Q: What does LDA give for a sheet of MoSeTe (Pmn21) (4L) (remark: doubtful)?
A: The workfunction is 5.10 eV.

Task: estimate the rigid-ion Morse (force field) result for the MgZnO2 (100) surface (Pmn21) (9.8 Å thick layer).
Answer: surface energy per unit area 1.27 J/m2

Task: estimate the r2SCAN+rVV10 result for Hf3VSe8 (C2/m) (remark: doubtful).
Answer: cell volume per atom 23.9 A^3/atom

Q: What does LDA give for SiGe (P3m1)?
A: The cell volume per atom is 20.8 A^3/atom.

Task: estimate the PBEsol result for the (010) surface of SnSi3 (Fmm2) (19.3 Å film, hydrogen-capped) (remark: doubtful: it includes the strain energy of another functional's geometry).
Answer: γ (relative to bulk and molecular H2) 0.312 J/m2

Q: What does LDA give for 1T-titanium diselenide (remark: doubtful: it includes the strain energy of another functional's geometry)?
A: The ΔEf is -1.15 eV atom⁻¹.

Task: estimate the LDA result for neutral V_Te in NaCl-type tin(II) telluride (32-atom supercell, Sn-rich conditions) (remark: doubtful: it includes the strain energy of another functional's geometry).
Answer: defect formation energy 1.73 eV

Q: What does HSE06@PBE give for the (100) surface of InGa2N3 (Cmc21) (5.0 Å film)?
A: The ionization potential (IP) is 6.74 eV.